Within r²SCAN, CoCuP in F4̄3m is found to have a density of 6.997 g/cm³, a mean distance to the nearest neighbour of 2.278 Å, a lattice constant a of 5.262 Å and a mean distance from the P site to its 8 nearest neighbours of 2.278 Å.
CSi₅ in C222 was studied in Tersoff (force field), where its volume equals 16.0 Å³/atom.